{"formula": "Ru(0001)-(2×2) with 0.25 ML of O in hcp sites", "case": "surface Ru atom (bonded to 9 Ru, and to W of the adsorbate; 1.3 Å below the adsorbate-free surface's top heavy atom) beside reacted WCl6 (split into Cl4W (on O and Ru) and 2 × Cl (on Ru)), at a coverage of 0.99/nm²", "xc": "r2SCAN+rVV10", "remark": "other products may be lower", "d_min(Ru–Ru) [Å]": 2.51, "d_max(Ru–Ru) [Å]": 2.75, "length of the Ru-W bond to the adsorbed species [Å]": 2.53}